DFT results

| Compound | Symmetry | Theory | Result | measured |
|---|---|---|---|---|
| orthorhombic Rb2SiSb2 | No. 72 | r2SCAN+rVV10 | density 3.82 g/cm^3; ΔE vs. competing phases 47 meV/atom; cohesive energy Ec 2.82 eV per atom | - |
| tetragonal CsAgMoS4 | No. 82 | r2SCAN+rVV10 | formation energy from the elements -0.8 eV per atom | - |
| monoclinic Na2TeI2Cl4 | No. 12 | r2SCAN+rVV10 | density 3.59 g/cm^3; ΔE vs. competing phases 101 meV/atom; cohesive energy Ec 2.55 eV per atom | - |
| NaVO3 | R3c | r²SCAN | electronic contribution to the dielectric constant 5.10; lowest Γ-point optical vibrational wavenumber 97 1/cm; highest zone-centre vibrational frequency including the LO shift 935 1/cm; average frequency ω_avg of the polar lattice vibrations 193 1/cm | - |
| tetragonal TaPb | No. 123 | r2SCAN+rVV10 | density 13.63 g/cm^3; cohesive energy Ec 5.59 eV per atom; DOS at the Fermi level 0.779 per eV per atom | - |
| hexagonal Mo2N | No. 194 | PBEsol | density 9.65 g/cm^3; DOS at the Fermi level 0.86 per eV per atom | Mo2N (fcc, Fm-3m): density 9.46 g/cm³ |
| hexagonal CsHgAs | No. 194 | HSE06 with spin-orbit coupling | calculated band gap Eg 0.2 eV | - |
| monoclinic TlSe3Cl | No. 13 | r2SCAN+rVV10 | density 5.50 g/cm^3; ΔE vs. competing phases 49 meV/atom; cohesive energy Ec 2.79 eV per atom | - |
| orthorhombic BiSeBr | No. 62 | r2SCAN+rVV10 | formation energy from the elements -0.6 eV per atom | - |
| In(H2PO2)3 | R-3 | r²SCAN | mean atomic volume 11 A^3/atom | - |
| trigonal In3Se2Cl5 | No. 143 | HSE06 with spin-orbit coupling | Rashba parameter at the conduction band minimum (HSE06) 0.18 eV Å; uniaxial spin fraction at the CB edge (HSE06) 50 %; overall weight of one spin axis in the CB-edge spin texture with the HSE06 hybrid functional 50 %; HSE06 VBM valley splitting 0.000 meV; offset of the smallest direct gap above the band gap from the HSE06 hybrid functional with spin-orbit interaction 0.07 eV | - |
| monoclinic Ba2ThMn2As4 | No. 12 | r²SCAN | mean atomic volume 28 A^3/atom | - |